compound, space group, system, functional, remark, result, expt.
BiSbI6, R3, "sheet, 1 layer", PBE+D3(BJ), -, cleavage energy E_cl 0.21 J/m², -
GeH, P-3m1, -, r2SCAN+rVV10, -, cell parameter a 4.011 angstrom; c lattice constant 4.882 angstrom; density 3.595 g/cm³; average nearest-neighbor distance 1.535 angstrom; average spacing between neighboring layers 4.882 angstrom, -
MgZn3O4, Cm, "(010) surface, 6.5 Å film", HSE06@PBE, -, conduction band minimum below the vacuum level 3.83 eV, -
wurtzite MgTe, P63mc, "(11-20) surface, 6.8 Å film", hybrid DFT (HSE06), -, conduction band minimum below the vacuum level 2.86 eV, -
MnNiSeTe, P3m1, "(11-20) surface, 7.8 Å film", DFT-PBE, doubtful, DOS within ~0.2 eV of E_F 0.527 states/eV per atom; spin polarization ratio near the Fermi energy 45.70 %; largest single-site spin moment (m_max) 3.712 μ_B, -
GeSi2N4, Pm, "neutral Ge-on-Si antisite (site 3 of 4), 28-atom cell", HSE06@PBE, -, calculated largest energy gap near the Fermi level 5.165 eV; calculated electronic gap between occupied and empty levels 5.165 eV, -
Hf2CSi, Pmn21, -, PET-MAD-S 1.6 (machine-learned potential), -, volume per atom 16.1 A^3/atom, -
VTiO4, P21/m, -, DFT-PBE, doubtful: it includes the strain energy of another functional's geometry, enthalpy of formation -2.68 eV per atom, -
Al4BAs5, Cm, "neutral V(As) defect (site 2 of 5), 30-atom cell, from the pure elements", DFT (r2SCAN), -, formation enthalpy 3.17 eV, -
CuCo2, P2/m, "(001) facet, 6.2 Å film", DFT-PBE, -, magnetic moment 1.16 μB/atom, -
Co2C, Pnnm, -, DFT-PBE, -, DOS within ~0.2 eV of E_F 0.824 states/eV per atom, -
Al2AsSb, R3m, "neutral Sb vacancy, 28-atom cell", PBE+D3, "doubtful: the moment doesn't fit the electron count, so bands are partly filled on this k-mesh", net spin magnetization integrated over the cell 0.891 μ_B; largest single-site spin moment (m_max) 0.194 μ_B, -
Mg2Co3Ni3C2, P-4m2, "neutral Co-on-Mg antisite (next to 4 Co and 8 Ni), 40-atom cell, from the pure elements", PET-OMat-S (machine-learned potential), -, formation enthalpy 1.85 eV, -
ordered In0.5Ga0.5Sb, P3m1, -, PET-OMAD-S (machine-learned potential), -, lowest optical phonon frequency at Γ (imaginary shown as negative) 33.99 1/cm, -
ZrN, P-3m1, "C(N) defect, 1 in 18", DFT-PBEsol, -, DOS within ~0.4 eV of E_F 0.337 states/eV per atom, -
Ir5Ru, C2/m, -, DFT (LDA), -, volume per atom 13.7 A^3/atom, -
Ga5AlAs6, P3m1, "neutral As vacancy (site 2 of 6), 36-atom cell", DFT-PBEsol, -, calculated electronic gap between occupied and empty levels 0.000 eV, -
PtSrGe3, I4mm, -, DFT-PBEsol, -, DOS within ~0.4 eV of E_F 0.317 states/eV per atom, -
AlMn8Zr3, P3m1, -, DFT-PBE, -, cell parameter a 4.859 angstrom; c lattice constant 8.068 angstrom; density 7.450 g/cm³; average nearest-neighbor distance 2.529 angstrom; mean interatomic distance between zirconium and its 16 nearest neighbouring atoms 2.902 angstrom, -
WMo2O9, Cmmm, -, DFT-PBEsol, doubtful: the cell and its end members may not have kept one structure, ΔE_mix vs. P6/mmm WO3 and P6/mmm MoO3 0.970 meV atom⁻¹, -
Bi4O4Cl3Br, Amm2, "2D slab, 2 layers", optB88-vdW, doubtful, ionization energy 7.85 eV, -
diamond cubic Si, Fd-3m, "(110) surface, 9.7 Å film, hydrogen-capped", hybrid DFT (HSE06), -, calculated minimum direct band gap 1.747 eV, "bulk Si (Fd-3m): smallest direct gap = 3.4 eV (298 K, at Γ)"
Ge4H, -, "sheet, with Br for the outermost H", hybrid DFT (HSE06), -, conduction band minimum below the vacuum level 5.21 eV, -
Co2NiS4, I41/amd, -, DFT (LDA), -, DOS within ~0.4 eV of E_F 0.576 states/eV per atom, -
NiCo5Fe6, Cmmm, "(010) facet, 5.9 Å film", DFT (r2SCAN), -, magnetic moment 2.31 μB/atom, -
Al5Mg, C2/m, "(010) facet, 8.8 Å film", DFT (r2SCAN), -, DOS within ~0.2 eV of E_F 0.380 states/eV per atom, -
ordered Zr0.5Ti0.5Si2, F222, "(110) facet, 6.4 Å film", RPBE, doubtful: it includes the strain energy of another functional's geometry, γ_surf 1.81 J/m², -
Cs6OBrCl3, R-3c, -, DFT-PBE, doubtful: it includes the strain energy of another functional's geometry, ΔE_mix vs. R-3c Cs6OCl4 and R-3c Cs6OBr4 6.836 meV atom⁻¹, -
GaInNAs, -, "slab model of the (11-20) surface, about 8 Å thick (on the ordered crystal's own axes), with P for the outermost As", hybrid DFT (HSE06), -, calculated band gap E_g 1.19 eV, -
3R-MoTe2, R3m, "2D slab, 1 layer", PW91, -, ionization energy 4.92 eV, "MoTe2 (P63/mmc): ionisation energy = 4.9 eV ((0001) face, photoemission)"
BiSbSe2Te, C2/m, -, PBE+D3(BJ), -, cell parameter a 19.36 angstrom; b-axis lattice constant 4.167 angstrom; c lattice constant 7.234 angstrom; density 7.068 g/cm³; average nearest-neighbor distance 2.887 angstrom; β angle of the conventional unit cell 97.08 degrees, -
Zr3Si2, P4/mbm, -, DFT-PBE, -, enthalpy of formation -0.90 eV per atom, formation enthalpy = -385 kJ/mol (298 K)